Computed values

zinc-blende ZnS (space group F-43m), (110) surface, 3.9 Å film by LAK -> theoretical smallest direct gap 3.416 eV; vs measured: bulk ZnS (sphalerite, F-43m): band gap 3.6 eV
In4NAs3 (space group R3m), (11-20) surface, 8.1 Å film by r2SCAN -> theoretical smallest direct gap 0.885 eV